First-principles data

Calculations on PN2F5 [Immm] with rVV10 (remark: without LO-TO splitting) yield a maximum zone-center phonon frequency (no LO-TO splitting) of 2322 cm⁻¹.
With PBEsol, we obtain for AlGa3PAs3 [No. 160] (-2.4% biaxial strain in the (11-20) plane) (remark: without LO-TO splitting) a maximum zone-center phonon frequency (no LO-TO splitting) of 393 cm⁻¹.
With MACE-MPA-0 (machine-learned potential), we obtain for SrAu2SiSSe3 [P1] (remark: without LO-TO splitting) a maximum zone-center phonon frequency (no LO-TO splitting) of 446 cm⁻¹.
Calculations on Ta3V2W [Cmmm] (on the lattice of Ta3Nb2W) with HSE06 (remark: without LO-TO splitting) yield a maximum zone-center phonon frequency (no LO-TO splitting) of 230 cm⁻¹.
Calculations on InAg5 [No. 189] with HSE06 (remark: without LO-TO splitting) yield a maximum zone-center phonon frequency (no LO-TO splitting) of 153 cm⁻¹.
Calculations on HgCdZnMgSe4 [No. 82] with LDA (remark: without LO-TO splitting) yield a maximum zone-center phonon frequency (no LO-TO splitting) of 290 cm⁻¹.
With HSE06, we obtain for InLa2CaS [No. 123] (remark: without LO-TO splitting) a maximum zone-center phonon frequency (no LO-TO splitting) of 390 cm⁻¹.
Calculations on BaPdF6 [Fm-3m] with HSE06 (remark: without LO-TO splitting) yield a maximum zone-center phonon frequency (no LO-TO splitting) of 618 cm⁻¹.
With HSE06, we obtain for rubidium magnesium chloride [No. 221] (+1% biaxial strain in the (110) plane, other dimensions held) (remark: without LO-TO splitting) a maximum zone-center phonon frequency (no LO-TO splitting) of 237 cm⁻¹.
With HSE06, we obtain for CsLiSnBr4Cl2 [C2] (-1% biaxial strain in the (001) plane) (remark: without LO-TO splitting) a maximum zone-center phonon frequency (no LO-TO splitting) of 294 cm⁻¹.
Calculations on RuMgTe [No. 216] with PET-MAD-S 1.6 (machine-learned potential) (remark: without LO-TO splitting) yield a maximum zone-center phonon frequency (no LO-TO splitting) of 247 cm⁻¹.
Calculations on InZnZrHf [No. 99] (on the lattice of HfTiZnIn) with PET-OMAD-S (machine-learned potential) (remark: without LO-TO splitting) yield a maximum zone-center phonon frequency (no LO-TO splitting) of 236 cm⁻¹.
Calculations on YCsTe2 [No. 160] with PET-OMat-S+D3(BJ) (machine-learned potential) (remark: without LO-TO splitting) yield a maximum zone-center phonon frequency (no LO-TO splitting) of 179 cm⁻¹.
With LDA, we obtain for SnAu2Sc [No. 123] (remark: without LO-TO splitting) a maximum zone-center phonon frequency (no LO-TO splitting) of 230 cm⁻¹.
With PBEsol, we obtain for WVSiGe3 [Amm2] (remark: without LO-TO splitting) a maximum zone-center phonon frequency (no LO-TO splitting) of 324 cm⁻¹.
Calculations on full-Heusler AuBa2Sb with PBEsol (remark: without LO-TO splitting) yield a maximum zone-center phonon frequency (no LO-TO splitting) of 102 cm⁻¹.